{"compound": "FeAl", "space_group": "Pm-3m", "method": "MACE-MPA-0 (machine-learned potential)", "isotropic aggregate VP [km s⁻¹]": 6.646, "shear sound speed (polycrystalline) [km s⁻¹]": 3.914, "Debye characteristic temperature from elastic data [K]": 569.4}
{"compound": "orthorhombic In3PAs2", "space_group": "Imm2, no. 44", "method": "r2SCAN", "isotropic aggregate VP [km s⁻¹]": 4.394, "shear sound speed (polycrystalline) [km s⁻¹]": 2.410, "Debye characteristic temperature from elastic data [K]": 264.8}
{"compound": "cubic HInO2", "space_group": "Pa-3, no. 205", "method": "PET-OMat-S+D3(BJ) (machine-learned potential)", "isotropic aggregate VP [km s⁻¹]": 6.172, "shear sound speed (polycrystalline) [km s⁻¹]": 3.177, "Debye characteristic temperature from elastic data [K]": 497.9}
{"compound": "cubic LuYOsAu", "space_group": "F-43m, no. 216", "method": "PET-MAD-S 1.6 (machine-learned potential)", "isotropic aggregate VP [km s⁻¹]": 3.460, "shear sound speed (polycrystalline) [km s⁻¹]": 1.675, "Debye characteristic temperature from elastic data [K]": 204.5}
{"compound": "cubic SnOS", "space_group": "P213, no. 198", "method": "PET-OMAD-S (machine-learned potential)", "isotropic aggregate VP [km s⁻¹]": 4.888, "shear sound speed (polycrystalline) [km s⁻¹]": 2.131, "Debye characteristic temperature from elastic data [K]": 286.9}
{"compound": "rock-salt GeS", "space_group": "Fm-3m", "method": "r2SCAN", "isotropic aggregate VP [km s⁻¹]": 5.608, "shear sound speed (polycrystalline) [km s⁻¹]": 3.475, "Debye characteristic temperature from elastic data [K]": 423.5}
{"compound": "cubic molybdenum monocarbide", "system": "3 GPa", "method": "PET-OMAD-S (machine-learned potential)", "isotropic aggregate VP [km s⁻¹]": 7.508, "shear sound speed (polycrystalline) [km s⁻¹]": 3.649, "Debye characteristic temperature from elastic data [K]": 565.2, "observed": "MoC (phase not stated) at ambient pressure: Debye temperature = 620 K"}
{"compound": "cubic ZrSiO4 (zirconium(IV) silicate)", "space_group": "F-43m, no. 216", "method": "MACE-MPA-0 (machine-learned potential)", "isotropic aggregate VP [km s⁻¹]": 7.560, "shear sound speed (polycrystalline) [km s⁻¹]": 2.716, "Debye characteristic temperature from elastic data [K]": 317.9, "observed": "ZrSiO4 (zircon (metamict)): transverse speed of sound = 4.086 km/s (298 K, metamict, radiation-damaged; Hill average, ultrasonic pulse); ZrSiO4 (zircon, metamict): longitudinal speed of sound = 8.308 km/s (single crystal, 298 K, metamict (radiation-damaged), Hill average from single-crystal elastic constants, ultrasonic pulse), Debye temperature = 607.5 K (single crystal, 298 K, from elastic constants, metamict (radiation-damaged), another sample, Hill average, ultrasonic pulse)"}
{"compound": "cubic Pt3Ag", "space_group": "Pm-3m, no. 221", "system": "constrained to the Pt3Zn lattice", "method": "PET-MAD-S 1.6 (machine-learned potential)", "isotropic aggregate VP [km s⁻¹]": 4.184, "shear sound speed (polycrystalline) [km s⁻¹]": 1.853, "Debye characteristic temperature from elastic data [K]": 253.7}
{"compound": "CdO", "space_group": "Fm-3m", "method": "MACE-MPA-0 (machine-learned potential)", "isotropic aggregate VP [km s⁻¹]": 4.779, "shear sound speed (polycrystalline) [km s⁻¹]": 2.318, "Debye characteristic temperature from elastic data [K]": 324.9, "observed": "Debye temperature = 255 K (NaCl structure, diffraction, divalent-ion scattering factors, X-ray Debye-Waller factors)"}
{"compound": "cubic CeLaFe4", "space_group": "F-43m, no. 216", "method": "PET-OMat-S (machine-learned potential)", "isotropic aggregate VP [km s⁻¹]": 3.410, "shear sound speed (polycrystalline) [km s⁻¹]": 1.453, "Debye characteristic temperature from elastic data [K]": 191.4}
{"compound": "lonsdaleite (carbon)", "space_group": "P63/mmc, no. 194", "method": "GFN1-xTB (tight binding)", "isotropic aggregate VP [km s⁻¹]": 18.43, "shear sound speed (polycrystalline) [km s⁻¹]": 11.98, "Debye characteristic temperature from elastic data [K]": 2206, "observed": "C (diamond): Debye temperature = 2230 K (low temperature limit); C (diamond, Fd-3m): longitudinal speed of sound = 18000 m/s, or 18 km/s (average value), transverse speed of sound = 12300 m/s, or 12.3 km/s"}